Computed values

Zn2SeTe (Cm, No. 8) by r2SCANh → computed largest eigenvalue gap in the neighborhood of the Fermi level 2.057 eV, computed HOMO-LUMO energy gap ΔEHL 2.057 eV [observed: ZnSe0.5Te0.5 (alloy, F-43m): band gap = 2.3 eV]
LaAg3In2 (P63/mmc, No. 194), (10-10)-oriented surface, 12.4 Å film by HSE06 (remark: doubtful) → mean density of states in a window of roughly ±0.2 eV centred on EF 0.376 states/eV per atom